First-principles data

Pd₂Cu₂Sn (0 1 0) in C2/m, 8.0 Å film | DFT-PBEsol | work function: 4.8 eV